Calculated properties

| formula | space group | case | method | remark | result |
|---|---|---|---|---|---|
| orthorhombic ordered Ta0.25Nb0.75O2(010) surface | Cmmm, #65 | thickness t = 3.5 Å | DFT-LDA | - | D(E) averaged from about 0.2 eV below to about 0.2 eV above E_F 0.613 states/eV per atom |
| Fe3Ni2 | - | (0001) film, about 8 Å thick ({111} on the underlying cubic axes), with Ru for the outermost Fe | WC | - | D(E) averaged from about 0.2 eV below to about 0.2 eV above E_F 1.194 states/eV per atom; spin polarization around the Fermi energy -37.52 %; maximum local spin moment 2.717 μB |
| α-diplatinum silicide | - | - | optB86b-vdW | - | D(E) averaged from about 0.2 eV below to about 0.2 eV above E_F 0.251 states/eV per atom; mean carrier speed at the Fermi energy 10.58 10⁵ m/s |
| trigonal InAlCO | P3m1, #156 | - | DFT (PBE) | - | D(E) averaged from about 0.2 eV below to about 0.2 eV above E_F 0.136 states/eV per atom |
| NbCu | P63/mmc | - | RPBE | doubtful | D(E) averaged from about 0.2 eV below to about 0.2 eV above E_F 0.594 states/eV per atom; mean carrier speed at the Fermi energy 2.851 10⁵ m/s |
| cobalt monosilicide | - | slab model of the (110) surface, ca. 10 Å thick, outermost cobalt exchanged for iridium | DFT-LDA | - | D(E) averaged from about 0.2 eV below to about 0.2 eV above E_F 0.645 states/eV per atom; spin polarization around the Fermi energy -4.29 %; maximum local spin moment 0.382 μB |
| α-tantalum hemicarbide | P-3m1, #164 | - | DFT (PBEsol) | - | D(E) averaged from about 0.2 eV below to about 0.2 eV above E_F 0.233 states/eV per atom; mean carrier speed at the Fermi energy 4.379 10⁵ m/s |
| ZnSiPAs | R3m | (11-20) surface, 9.7 Å film | PBE+D3 | - | D(E) averaged from about 0.2 eV below to about 0.2 eV above E_F 0.239 states/eV per atom |
| MgHg2 | - | slab model of the (001) surface, thickness t ≈ 14 Å (ordered-cell indices) | DFT (PBEsol) | - | D(E) averaged from about 0.2 eV below to about 0.2 eV above E_F 0.385 states/eV per atom |
| trigonal YSc2N3 | P-3m1, #164 | - | AM05 | - | D(E) averaged from about 0.2 eV below to about 0.2 eV above E_F 0.033 states/eV per atom |
| HfTiGe2 | Amm2 | (010) surface, 5.7 Å film | DFT (PBEsol) | - | D(E) averaged from about 0.2 eV below to about 0.2 eV above E_F 0.872 states/eV per atom |
| CuAl2-type Zr2Fe(101) surface | - | thickness t = 8.3 Å | r2SCAN meta-GGA | - | D(E) averaged from about 0.2 eV below to about 0.2 eV above E_F 1.136 states/eV per atom |
| orthorhombic TiNbGe4(110) surface | F222, #22 | thickness t = 6.5 Å | DFT-LDA | - | D(E) averaged from about 0.2 eV below to about 0.2 eV above E_F 0.526 states/eV per atom |
| HfP | Fm-3m | (001) surface, 10.5 Å film | DFT (PBEsol) | - | D(E) averaged from about 0.2 eV below to about 0.2 eV above E_F 0.582 states/eV per atom |
| rock-salt scandium monocarbide(001) surface | - | thickness t = 4.6 Å | rVV10 | - | D(E) averaged from about 0.2 eV below to about 0.2 eV above E_F 1.259 states/eV per atom |
| monoclinic NbSnS2Se2 | P2/m, #10 | - | DFT-LDA | doubtful: the cell's symmetry or starting geometry may have kept it from a lower structure | D(E) averaged from about 0.2 eV below to about 0.2 eV above E_F 0.473 states/eV per atom |
| CoPdSi2 | P21 | (001) surface, 13.8 Å film | DFT-LDA | - | D(E) averaged from about 0.2 eV below to about 0.2 eV above E_F 0.444 states/eV per atom |
| cubic titanium(001) surface | Fm-3m, #225 | thickness t = 4.1 Å | DFT (PBEsol) | - | D(E) averaged from about 0.2 eV below to about 0.2 eV above E_F 1.401 states/eV per atom |
| hexagonal MgCo2(10-10) surface | P63/mmc, #194 | thickness t = 12.3 Å | r2SCAN meta-GGA | - | D(E) averaged from about 0.2 eV below to about 0.2 eV above E_F 0.665 states/eV per atom; spin polarization around the Fermi energy -54.93 %; maximum local spin moment 1.905 μB |
| orthorhombic WMo2 | Fmmm, #69 | - | optB86b-vdW | - | D(E) averaged from about 0.2 eV below to about 0.2 eV above E_F 0.580 states/eV per atom; mean carrier speed at the Fermi energy 7.345 10⁵ m/s |
| Heusler MnCo2Si(110) surface | Fm-3m, #225 | thickness t = 3.9 Å | DFT (PBEsol) | - | D(E) averaged from about 0.2 eV below to about 0.2 eV above E_F 0.927 states/eV per atom; spin polarization around the Fermi energy 9.59 %; maximum local spin moment 3.187 μB |
| hcp nickel(10-10) surface | - | thickness t = 12.9 Å | WC | - | D(E) averaged from about 0.2 eV below to about 0.2 eV above E_F 2.002 states/eV per atom; spin polarization around the Fermi energy -82.32 %; maximum local spin moment 0.728 μB |
| monoclinic HfSnSe2Te2 | Pm, #6 | isolated sheet, number of layers: 2 | rev-vdW-DF2 | - | D(E) averaged from about 0.2 eV below to about 0.2 eV above E_F 0.218 states/eV per atom |
| vulcanite (copper monotelluride) | - | isolated sheet, layer count 1 | PBE+D3(BJ) | - | D(E) averaged from about 0.2 eV below to about 0.2 eV above E_F 0.312 states/eV per atom |
| MnP-type nickel monosilicide | Pnma, #62 | - | DFT-LDA | - | D(E) averaged from about 0.2 eV below to about 0.2 eV above E_F 0.284 states/eV per atom |
| NaCl-type scandium phosphide(001) surface | - | thickness t = 15.9 Å | BLYP | - | D(E) averaged from about 0.2 eV below to about 0.2 eV above E_F 0.109 states/eV per atom |
| trigonal Cu2Al3 | P-3m1, #164 | - | DFT (PBE) | - | D(E) averaged from about 0.2 eV below to about 0.2 eV above E_F 0.285 states/eV per atom |
| monoclinic WMo6(001) surface | C2/m, #12 | thickness t = 5.2 Å | DFT (PBE) | - | D(E) averaged from about 0.2 eV below to about 0.2 eV above E_F 1.250 states/eV per atom |
| rhombohedral Nb2WMo2(0001) surface | R-3m, #166 | thickness t = 4.6 Å | optB86b-vdW | - | D(E) averaged from about 0.2 eV below to about 0.2 eV above E_F 1.201 states/eV per atom |
| α-silver(II) fluoride | - | isolated sheet, layer count 1 | r2SCAN+rVV10 | - | D(E) averaged from about 0.2 eV below to about 0.2 eV above E_F 0.822 states/eV per atom |
| TiW2 | Fmmm | - | DFT (PBEsol) | - | D(E) averaged from about 0.2 eV below to about 0.2 eV above E_F 0.978 states/eV per atom; mean carrier speed at the Fermi energy 4.627 10⁵ m/s |
| orthorhombic YCu2(100) surface | Imma, #74 | thickness t = 8.5 Å | r2SCAN meta-GGA | - | D(E) averaged from about 0.2 eV below to about 0.2 eV above E_F 0.587 states/eV per atom |